DFT results

BaGa2I6 (R3) / r²SCAN+rVV10 / volume per atom 43 Å³/atom
Ga6Se7 (P21/m) / r²SCAN+rVV10 / volume per atom 23 Å³/atom
NaTl7Ti8W8O40F8 (Cm) / r²SCANh / volume per atom 15 Å³/atom
SrAgHg intermetallic (Pnma) / r2SCAN meta-GGA / volume per atom 27 Å³/atom
chalcopyrite BeSnAs2 (I-42d) / r²SCAN+rVV10 / volume per atom 22 Å³/atom
SmCuGe (samarium copper germanide) (P63/mmc) / r2SCAN meta-GGA / volume per atom 20 Å³/atom
Ca2Ga3Si (calcium gallium silicide) (Pmm2) / r²SCAN+rVV10 / volume per atom 22 Å³/atom
Y3ZrN4 (Pm-3m) / r2SCAN meta-GGA / volume per atom 14 Å³/atom
Ba2PtSn6 intermetallic (P-3m1) / r²SCAN+rVV10 / volume per atom 28 Å³/atom
Ti2Ge (Pnma) / r2SCAN meta-GGA / volume per atom 16 Å³/atom
BaLaAgSe3 (barium lanthanum silver selenide) (Cmcm) / r²SCAN+rVV10 / volume per atom 29 Å³/atom
As2Te2S (C2/m) / r²SCAN+rVV10 / volume per atom 27 Å³/atom